Calculated properties

When Cs₄Ca₄AsPSb₂ (I4mm) is calculated with r2SCAN (remark: doubtful), the orientationally averaged effective hole mass (harmonic average) is 1.696 m₀.